orthorhombic ScPb2SbO6 (Amm2) was studied in LDA+U, where its calculated Eg equals 1.16 eV. FeCoPdNi (Pmmm) was studied in revTPSS, where its calculated Eg equals 0.00 eV. TaNbN2 (Imm2) was studied in DFT (PBE), where its calculated Eg equals 0.47 eV. Within DFT (PBEsol), MnFe2Si (Fm-3m) (+2% uniaxial strain along [111], other dimensions held) is found to have a calculated Eg of 0.00 eV. Within revPBE+SOC, orthorhombic Mo2WTaP4 (Pmm2) (+0.8% biaxial strain in the (001) plane) is found to have a calculated Eg of 0.00 eV. Within PBE0@PBE, rhombohedral TaNaS3 (R3c) is found to have a calculated Eg of 2.50 eV. Within PBE+D3(BJ), InGa3Se4 (P3m1) (-1% biaxial strain in the (0001) plane) is found to have a calculated Eg of 0.78 eV. Within hybrid DFT (HSE06), trigonal ZnHgCdS3 (P3m1) is found to have a calculated Eg of 1.52 eV.